Crystal; Space group; Theory; Result; experiment
P2TeO7; Cc, No. 9; DD-r²SCANH with spin-orbit coupling; difference between the lowest direct and fundamental band gaps (E_dir − E_g) in DD-r2SCANH 0.06 eV; -
SiNH; Pmn21, No. 31; hybrid DFT (HSE06); calculated bandgap 6.28 eV; -
In2Te3; Cc, No. 9; HSEsol; heat of formation -0.41 eV per atom; In2Te3 (F-43m): formation enthalpy = -47 kcal/mol (298 K)
BaPtSi3; I4mm, No. 107; r²SCAN+rVV10; upper edge of the occupied d band -2.22 eV; -